{"compound": "BaCaBe2(BO3)2F2", "space_group": "P-3c1", "method": "HSE06", "computed direct gap Eg^dir [eV]": 7.99, "computed band gap with SOC [eV]": 7.88}
{"compound": "triclinic NaPuSn2Br8", "space_group": "P-1", "method": "HSE06", "computed direct gap Eg^dir [eV]": 2.82}
{"compound": "rhombohedral K4VBr6", "space_group": "R-3c", "method": "r²SCAN+U+rVV10", "computed direct gap Eg^dir [eV]": 3.33}
{"compound": "cubic Mg6TiO8", "space_group": "Fm-3m", "method": "GW (G₀W₀@r²SCAN)", "computed direct gap Eg^dir [eV]": 6.73, "quasi-particle pole strength at the valence band top": 0.78, "renormalisation factor Z at the conduction-band minimum": 0.76}
{"compound": "monoclinic C16H6O8Pb2", "space_group": "C2/m", "method": "HSE06", "computed direct gap Eg^dir [eV]": 3.25, "computed band gap with SOC [eV]": 3.23, "computed Eg^dir (with SOC) [eV]": 3.23}
{"compound": "SnTa(PO4)3", "space_group": "R3c", "method": "r2SCAN", "computed direct gap Eg^dir [eV]": 4.44, "computed band gap with SOC [eV]": 4.32}
{"compound": "monoclinic Na2CuPt2O6", "space_group": "C2/m", "method": "r2SCAN", "computed direct gap Eg^dir [eV]": 1.06, "computed band gap with SOC [eV]": 1.03}
{"compound": "Pb5(PO4)3I", "space_group": "P63/m", "method": "HSE06", "computed direct gap Eg^dir [eV]": 3.17, "computed band gap with SOC [eV]": 2.65, "computed Eg^dir (with SOC) [eV]": 2.65}
{"compound": "cubic Na3AuO", "space_group": "Pm-3m", "method": "HSE06", "computed direct gap Eg^dir [eV]": 1.81, "computed band gap with SOC [eV]": 1.76, "computed Eg^dir (with SOC) [eV]": 1.76}
{"compound": "tetragonal AmAsO4", "space_group": "I41/a", "method": "HSE06", "computed direct gap Eg^dir [eV]": 3.59}
{"compound": "TbZnPO", "space_group": "R-3m", "method": "HSE06", "remark": "4f levels left out", "computed direct gap Eg^dir [eV]": 2.09}
{"compound": "monoclinic CsMnHP3O10", "space_group": "C2", "method": "HSE06", "computed direct gap Eg^dir [eV]": 3.21}
{"compound": "CaAuO2", "space_group": "C2/m", "method": "HSE06", "computed direct gap Eg^dir [eV]": 2.45, "computed band gap with SOC [eV]": 2.23, "computed Eg^dir (with SOC) [eV]": 2.37}
{"compound": "monoclinic K3TlPa2Te6", "space_group": "C2/m", "method": "HSE06", "computed direct gap Eg^dir [eV]": 1.62}
{"compound": "Ba2InTaS6", "space_group": "P21/c", "method": "HSE06", "computed direct gap Eg^dir [eV]": 1.86, "computed band gap with SOC [eV]": 1.61, "computed Eg^dir (with SOC) [eV]": 1.80}
{"compound": "monoclinic Tl2HfSnTe4", "space_group": "P2/m", "method": "HSE06", "computed direct gap Eg^dir [eV]": 0.29, "computed band gap with SOC [eV]": 0.26, "computed Eg^dir (with SOC) [eV]": 0.26}
{"compound": "tetragonal Rb3Cu2Br2Cl5", "space_group": "I4/mmm", "method": "HSE06", "computed direct gap Eg^dir [eV]": 1.46}
{"compound": "Rb3PbSn2Cl9", "space_group": "P-3m1", "method": "HSE06", "computed direct gap Eg^dir [eV]": 1.67, "computed band gap with SOC [eV]": 0.95, "computed Eg^dir (with SOC) [eV]": 0.95}
{"compound": "ScAlO3 perovskite", "space_group": "Pnma", "method": "GW (G₀W₀@r²SCAN)", "computed direct gap Eg^dir [eV]": 7.85, "quasi-particle pole strength at the valence band top": 0.79, "renormalisation factor Z at the conduction-band minimum": 0.79}
{"compound": "monoclinic Rb2Pu2ZrS6", "space_group": "C2/m", "method": "HSE06", "computed direct gap Eg^dir [eV]": 2.28}
{"compound": "Bi5Zr2O12", "space_group": "C2/m", "method": "HSE06", "computed direct gap Eg^dir [eV]": 1.42}
{"compound": "orthorhombic KNaMnH9", "space_group": "Pnma", "method": "HSE06", "computed direct gap Eg^dir [eV]": 5.68, "computed band gap with SOC [eV]": 5.53}
{"compound": "tetragonal Cu2MgSiSe4", "space_group": "I-42m", "method": "HSE06", "computed direct gap Eg^dir [eV]": 2.01, "computed band gap with SOC [eV]": 1.98}
{"compound": "monoclinic CsZn2Br5", "space_group": "P21/m", "method": "HSE06", "computed direct gap Eg^dir [eV]": 4.51, "computed band gap with SOC [eV]": 4.37, "computed Eg^dir (with SOC) [eV]": 4.37}
{"compound": "triclinic C14H14O3P2S", "space_group": "P-1", "method": "HSE06", "computed direct gap Eg^dir [eV]": 4.37, "computed band gap with SOC [eV]": 4.35}
{"compound": "Bi2TiO5", "space_group": "Cmc21", "method": "HSE06", "computed direct gap Eg^dir [eV]": 3.89, "computed band gap with SOC [eV]": 3.61, "computed Eg^dir (with SOC) [eV]": 3.63}
{"compound": "Y2MgCrO6", "space_group": "P-1", "method": "HSE06", "computed direct gap Eg^dir [eV]": 2.64}
{"compound": "monoclinic La5O2NS4", "space_group": "C2/m", "method": "GW (G₀W₀@r²SCAN)", "computed direct gap Eg^dir [eV]": 3.01, "quasi-particle pole strength at the valence band top": 0.74, "renormalisation factor Z at the conduction-band minimum": 0.80, "computed band gap with SOC [eV]": 2.40, "computed Eg^dir (with SOC) [eV]": 3.00}
{"compound": "monoclinic OsSbSe", "space_group": "P21/c", "method": "GW (G₀W₀@r²SCAN)", "computed direct gap Eg^dir [eV]": 1.57, "quasi-particle pole strength at the valence band top": 0.75, "renormalisation factor Z at the conduction-band minimum": 0.76, "computed band gap with SOC [eV]": 1.34, "computed Eg^dir (with SOC) [eV]": 1.51}
{"compound": "trigonal K3TlMn2Cl9", "space_group": "P-3m1", "method": "HSE06", "computed direct gap Eg^dir [eV]": 0.65}
{"compound": "Tl2Ba2O5", "space_group": "Pnma", "method": "HSE06", "computed direct gap Eg^dir [eV]": 1.24, "computed band gap with SOC [eV]": 1.25, "computed Eg^dir (with SOC) [eV]": 1.25}
{"compound": "FrAu3S2", "space_group": "P-3m1", "method": "HSE06", "computed direct gap Eg^dir [eV]": 2.83, "computed band gap with SOC [eV]": 2.53, "computed Eg^dir (with SOC) [eV]": 2.53}